DFT results

1. KMn$_2$H$_6$ [Fm$\bar{3}$m, No. 225]: r²SCAN largest atomic moment 3.56 μB, magnetisation 1.01 T, size of the spin polarisation at Fermi level 100 %, lead of parallel spins over the best other order 32 meV per magnetic atom
2. TiTcO$_4$ [P1, No. 1]: r2SCAN+U largest atomic moment 1.63 μB, magnetisation 0.00 T, lead of parallel spins over the best other order -102 meV per magnetic atom